With rev-vdW-DF2 with HSE06 band edges, we obtain for Zn-site Si (Si_Zn) in ordered Mg0.5Zn0.5O (Pmc2_1) (ordered structure, atoms exchanged with the bulk elements) (remark: not checked against measurements) a formation energy with Fermi level in mid gap of -3.87 eV and a most stable charge with Fermi level in mid gap of 2 e.
With HISS, we obtain for a W interstitial (W_i) in α-Al2O3 (R-3c) (net spin moment: 1 μB for charge +3, 2 μB for charge +2, metastable defect configuration for charge +3) (remark: one charge is never the lowest (negative U); the same atoms are lower as another defect; such values missed their lab check) a vertical emission energy if radiative (electron capture at charge +3) of 4.45 eV, a vertical photoionization energy (electron release from charge +2) of 6.83 eV, a vertical emission energy if radiative (hole capture at charge +2) of 2.61 eV and a vertical photoionization energy (hole release from charge +3) of 5.00 eV.
With optB88-vdW//rev-vdW-DF2, we obtain for the reaction Ti(cyclo[CCHCHCHCH])(Cp)* → Ti(Cp)* + cyclo[CCHCHCHCH]* on N/Ti-terminated TiN(100) (remark: this method puts whole depositions too far uphill) a reaction energy (each species adsorbed separately) of 1.61 eV.
With PBEsol + harmonic transition-state theory on rescaled RPBE geometries and vibrations, we obtain for He interstitial migration in Co (P6_3/mmc) (ferromagnetic, in the fastest direction, along [001], under 1 bar of He, as if the solution stayed dilute and no compound formed) (remark: not checked against measurements; rough, as the barrier is comparable to kT) a log10 of the permeability in atoms/(m s) (100 °C) of -47.3, a log10 of the permeability in atoms/(m s) (400 °C) of -19.0 and a log10 of the permeability in atoms/(m s) (800 °C) of -5.8.
Calculations on an Al monovacancy adjacent to Al-site Y (V_Al–Y_Al) in Al1 N1 (charge 0, spin 3/2, about Cs symmetry, nucleus: Al with 4 N at 1.87 to 1.89 Å, 1.89 Å from the atom with the most spin, mean of 2 alike) with DD-PBE0 on HSE06 geometries yield a quadrupole coupling eQVzz/h of ²⁷Al of 4.08 MHz and a net spin on the atom (in its Voronoi cell) of 0.003 electrons.
Calculations on Hf-site Ta adjacent to Hf-site Sc (Ta_Hf–Sc_Hf) in ordered Hf0.5Zr0.5O2 (Pc) (alloy with ordered site occupancies, energetically preferred defect structure taken separately for each charge) with HSE06 (remark: not checked against measurements) yield a relaxation volume (charge -1, Fermi level at the valence band top) of -0.8 Å³ and a relaxation volume (charge -1, Fermi level at the conduction band bottom) of -2.6 Å³.
Calculations on the etch step (*Si)GeH2(OH) + H(g) → *Si• + GeH3(OH)(g) (H• breaking the last Ge-Si back bond, from the Ge side) on (111) surface of silicon with every outermost atom terminated by a single hydrogen atom (computational cell spanning 1.15 nm² in the surface plane) with HSE06-D3(BJ)//r²SCAN+rVV10 (remark: its k-points omit Γ, so the gap may be too wide) yield a lowest unoccupied level of the slab (after the step, with any gaseous product gone, relative to vacuum) of -3.79 eV.
Calculations on a surface O atom (bonded to Si, and to Ru of the adsorbate; accepting an H bond from O; 0.5 Å below the adsorbate-free surface's top heavy atom) beside the adsorbed product of the step O-Ru(EtCp)* + O3 → O-Ru(EtCpO3)* (earlier: Ru(EtCp)(dmpd) binds at O-H and loses dmpd as Hdmpd; dmpd = 2,4-dimethylpentadienyl) on α-cristobalite SiO2(101) surface with 4.9 single silanol groups per nm² (areal coverage of 0.61 per square nanometer) with r²SCAN on r²SCAN+rVV10 geometries (remark: the product may have lower forms) yield a Bader charge of O (ground state) of -1.43 e and a Bader charge of O (with the core hole, counting its charge) of -0.85 e.
Calculations on a Zn atom (bonded to 3 O; to 4 O without the defect; 1.84 Å from the defect) at an O vacancy (charge 0; the missing O was bonded to 1 In and 2 Zn; nearest metals Zn at 1.8 Å, In at 1.8 Å, Zn at 1.8 Å, In at 3.4 Å and In at 3.4 Å) in amorphous phase of In-Ga-Zn-O with 1:3:2 cation stoichiometry with HSE06 on r²SCAN geometries (remark: such values missed their lab check; a learned potential made the glass) yield a quadrupole coupling C_Q of ⁶⁷Zn of 14.5 MHz.
With a mean-field microkinetic model on optB88-vdW//rev-vdW-DF2 (worse than guessing on published processes), we obtain for thermal ALD of Ir on Ir(100) from Ir(EtCp)(chd), then NH3 (doses: 10 Pa for 2 s then 100 Pa for 10 s, with 5 s purges, chd: 1,3-cyclohexadiene) (remark: this model missed its lab check; the model has no sink for the precursor's carbon, so any that stays limits growth; no sign that the precursor is stable) a highest temperature of the ALD window (scanned from 50 to 400 °C) of 400 °C.
With HSE06 on r²SCAN+rVV10 geometries, we obtain for Sr-doped tetragonal (P42/nmc) HfO2 with Sr on 6.25% of cation sites and compensating vacancies on 3.12% of O sites (on a (001) polar-phase template at 0% epitaxial strain, in its own energetically favored orientation, one Hf30Sr2O62 quasirandom configuration) (remark: the same calculation in r2SCAN+rVV10 missed its lab check; the tetragonal cell is distorted, and is tetragonal only on average) an energy relative to the polar Pca21 film of -3.3 meV per formula unit.
Calculations on interstitial H near the monoclinic ZrO2(001)/amorphous SiO2 interface (z = 1.5 Å into a-SiO2 (z = 0 at interface 1), nearest bonded atoms 1 O at q = +1 and 1 Si at q = -1) with HISS (remark: one site in one model; includes a wider rearrangement of the stack; the H stays a proton, with its electrons on the stack's own atoms; not converged with the cell's size; its depth differs with its charge; the same calculation in HSE06 missed its lab check) yield an effective correlation energy U (charge 0) of -2.04 eV.
Calculations on Sc on Ti's site at the top of the slip by 1/3[-12-10] on (10-10) in Ti (P63/mmc) with r2SCAN (remark: this method probably overstates the magnetism) yield a magnetic moment of Sc (on the site nearest the fault plane) of 0.08 μB and a magnetic moment of Sc (far from the fault) of 0.00 μB.
With rev-vdW-DF2, we obtain for an antiparallel bilayer of H-WTe2 in AbA BaB stacking (stacking listed bottom to top, anions in uppercase) (remark: not checked against measurements) a valence band maximum relative to the vacuum above of -4.857 eV and a conduction band minimum relative to the vacuum above of -3.842 eV.
Calculations on the reaction Ni(Me-amd)2(g) + 4 Zn(C2H5)2(g) → Ni(s) + 4 Zn(g) + 10 C2H4(g) + 4 HCN(g) + 7 H2(g) (Me-amd: N,N'-dimethylacetamidinate) with optB88-vdW//rev-vdW-DF2 (remark: this method missed its lab check, putting depositions too far uphill) yield an electronic reaction energy of 14.72 eV, a reaction free energy with each gas at 1 bar (200 °C) of -0.12 eV, a reaction free energy with each gas at 1 bar (300 °C) of -2.75 eV and a reaction free energy with each gas at 1 bar (400 °C) of -5.38 eV.
With HSE06, we obtain for a Ga vacancy with added H near the interface of Si3N4 on the polar faces of Al0.25Ga0.75N (depth 3.2 Å in Al0.25Ga0.75N from interface 1 between metal-polar (0001) Al0.25Ga0.75N and Si3N4) (remark: one site in one model; a broken-symmetry spin state) a net spin moment (charge state +1) of 1 μB, a length of the H atom's shortest bond, to N (charge state +1) of 1.018 Å, an intrinsic atomic orbital (IAO) charge of the H atom (charge state +1) of 0.29 e and a largest Hirshfeld spin of one atom, on N (charge state +1) of -0.75 μB.
With r2SCAN, we obtain for a Si dangling bond (backed by three O) with B in place of the Si near the interface of SiO2 on Si0.5Ge0.5(001) strained to Si (distance from interface 2 into the amorphous SiO2: 3.2 Å) (remark: one site in one model; shallow levels aren't counted) a stable charge across the gap of Si0.5Ge0.5 of 0.00 e.
Calculations on Ta at the Σ5 (210)[001] symmetric tilt grain boundary in bcc W (on W sites, solute coverage 1.11 atoms/nm²) with PBEsol + Landauer transport (remark: the same calculation in r2SCAN missed its lab check on pure metals' clean boundaries; may not be converged) yield a specific resistance added to the clean boundary's of -0.020 fΩ m², a specific resistance of 1.31 fΩ m², a mean electron reflection probability of 55.1 % and a Landauer conductance per area of 0.4193 ×10¹⁵ S/m².
Calculations on diffusion of the Al self-interstitial along the coincidence interface of NiAl(110) with O-terminated α-quartz SiO2(0001) (periodic interface cell with 15:8 surface cells, 30° between the lattices, SiO2 strain 2.9% × 0.8%) with RPBE (remark: the same calculation in r2SCAN missed its lab check; an idealized interface; the defect's lowest form includes an antisite, and might come apart) yield a segregation energy from the same defect in bulk NiAl (negative if bound) of -5.78 eV.
With binary-encounter-Bethe (BEB) theory on G0W0 levels//ωB97X-D3(BJ), we obtain for gaseous ZnEt2(AsH3) (name: (arsine)diethylzinc) (remark: not checked against measurements) a total electron-impact ionization cross section at 10 eV of 0.349 Å², a total electron-impact ionization cross section at 12 eV of 1.09 Å², a total electron-impact ionization cross section at 15 eV of 3.59 Å², a total electron-impact ionization cross section at 20 eV of 8.40 Å², a total electron-impact ionization cross section at 30 eV of 15.1 Å² and a total electron-impact ionization cross section at 50 eV of 20.2 Å².
Calculations on vacancy-mediated migration of Os in C1 Zr1 (Fm-3m) (occupying the Zr lattice site, associated with a missing Zr atom) with r2SCAN yield a Bader charge of Os (at the transition state) of 0.47 e, a magnetic moment of Os (at the transition state) of 0 μB, a relaxation volume (at the transition state) of 4.9 Å³ and a shortest Os-C distance (at the transition state) of 1.90 Å.
Calculations on interstitial Ir in amorphous Ta3N5 (charge state +1, averaged over cells) with r2SCAN (remark: a learned potential made the glass; an electronic state is unsure) yield a Bader charge of Ir (at the transition state of migration) of 0.43 e, a net spin moment (at the transition state of migration) of 0.0 μB, a distance from Ir to its nearest atom (at the transition state of migration) of 2.08 Å and a strain energy of the glass (at the transition state of migration) of 2.21 eV.
With r²SCAN on HSE06 geometries, we obtain for a technetium atom occupying a hafnium lattice site in baddeleyite-type hafnium dioxide (charge +1, spin 1, about C1 symmetry, nucleus: O with 1 Tc at 1.99 Å and 2 Hf at 2.09 Å, 1.99 Å from the atom with the most spin) a quadrupole coupling eQVzz/h of ¹⁷O of -3.99 MHz and a net spin on the atom (in its Voronoi cell) of 0.039 electrons.
With r2SCAN, we obtain for Zr-site Si adjacent to Zr-site Ge (Si_Zr–Ge_Zr) in baddeleyite (ZrO2) (q = 0) (remark: such values missed their lab check) an initial-state O 1s binding-energy shift from the perfect crystal (one atom 1.4 Å from the defect's centre) of -0.04 eV, an initial-state O 1s binding-energy shift from the perfect crystal (one atom 1.9 Å from the defect's centre) of 0.28 eV, an initial-state O 1s binding-energy shift from the perfect crystal (one atom 2.0 Å from the defect's centre) of 0.48 eV, an initial-state O 1s binding-energy shift from the perfect crystal (one atom 2.3 Å from the defect's centre) of 0.28 eV, an initial-state O 1s binding-energy shift from the perfect crystal (one atom 2.6 Å from the defect's centre) of 0.23 eV and an initial-state O 1s binding-energy shift from the perfect crystal (one atom 2.9 Å from the defect's centre, the lower in value of 2 sorts there) of 0.24 eV.